We ran harmonic transition-state theory on rev-vdW-DF2 on the reaction Al(CH3)3* → Al(CH3)2* + CH3* on Mo(110) precovered with 2.9 (CH3)3CN per nm² (1.75 nm² cell) (remark: this method missed its lab check on clean surfaces' barriers; an adsorbed state may be short-lived; may be too fast, as any rise to the separated fragments isn't counted) and found that its log10 of the forward rate constant in s⁻¹ (200 °C) is 11.3, its log10 of the forward rate constant in s⁻¹ (300 °C) is 11.5 and its log10 of the forward rate constant in s⁻¹ (400 °C) is 11.7.